First-principles data

titanium chromium aluminum carbide (TiCrAlC) (P3m1) (under 4 GPa pressure) was studied in GGA-PBE, where its calculated bandgap equals 0.00 eV.
AgLi2CuS2 (P-6m2) (at 12 GPa) was studied in HSEsol, where its calculated bandgap equals 1.02 eV.
Y6MnCoSn (Immm) was studied in GGA-PBE, where its magnetic moment equals 0.12 μB/atom.
A freestanding sheet of tin platinum selenide (SnPtSe4) (lattice fixed to that of SnPtS4) was studied in GGA-PBE, where its hole effective mass (harmonic mean over directions) equals 0.367 m_0.